DFT results

| formula | symmetry | functional | elastic constant C11 [GPa] | elastic constant C12 [GPa] | elastic constant C13 [GPa] | elastic constant C33 [GPa] | elastic constant C44 [GPa] | elastic constant C66 [GPa] |
|---|---|---|---|---|---|---|---|---|
| BaPt4In6 | I-42m | DFT (r2SCAN) | 172 | 49.8 | 64.3 | 182 | 51.2 | 37.0 |